Ni2Al3 (P-3m1), P migration by the interstitial mechanism, at rest P takes a site of Al and pushes that atom out, in the fastest direction, within the (001) plane, under 1 bar of P2, as if the solution stayed dilute and no compound formed by RPBE + harmonic transition-state theory on rescaled r2SCAN geometries and vibrations (remark: not checked against measurements; one saddle of the network is mostly a move of host atoms, with an assumed prefactor) -> log₁₀[Φ/(atoms m⁻¹ s⁻¹)] at 100 °C 4.7, log₁₀[Φ/(atoms m⁻¹ s⁻¹)] at 400 °C 10.6, log₁₀[Φ/(atoms m⁻¹ s⁻¹)] at 800 °C 13.4